Formula, System, Functional, Remark, "Energy of the transition state relative to the neutral dangling bond alone, H2 in the gas and an electron at the conduction edge of Si0.75Ge0.25 [eV]"
SiO₂ on Si₀.₇₅Ge₀.₂₅(001) strained to the silicon lattice, "Si dangling bond (backed by two Si and one Ge, a model of the Pb1 centre) near the interface, 1.0 Å into the Si0.75Ge0.25 from interface 1, total charge -1, reaction: Si-H + H in a bond of the channel → bare Si + H2", HSE06, one path at one site in one model; the bonds that change differ from those named; this method missed its lab check, 1.14